Calculated properties

Formula	Space group	System	Method	Result
4H-SiC	P63mc	Be on Si's site next to P on Si's site, 4H polytype, charge 0, spin 1/2, on the hexagonal site of Si and the quasi-cubic site of Si, about C1 symmetry, nucleus: C with 1 Be at 1.81 Å and 3 Si at 1.84 to 1.86 Å, 3.2 Å from the atom with the most spin	PBEsol on HSE06 geometries	A<sub>iso</sub>(¹³C) 7.59 MHz; anisotropic ¹³C HFC A<sub>aniso</sub> (A∥ = A<sub>iso</sub> + 2A_aniso) 6.82 MHz; integrated spin magnetization in the atom's Voronoi volume 0.063 electrons
diamond (carbon)	-	substitutional zinc impurity, charge -1, spin 1/2, about C3v symmetry, nucleus: C with 4 C at 1.53 to 1.54 Å, 3.73 Å from the atom with the most spin, mean of 3 alike	hybrid DFT (HSE06)	A<sub>iso</sub>(¹³C) 4.78 MHz; anisotropic ¹³C HFC A<sub>aniso</sub> (A∥ = A<sub>iso</sub> + 2A_aniso) 1.13 MHz; integrated spin magnetization in the atom's Voronoi volume 0.007 electrons; net s-electron spin within the atom's projector augmented-wave sphere 0.001 electrons; atomic p spin population ρ<sub>p</sub> (PAW sphere) 0.004 electrons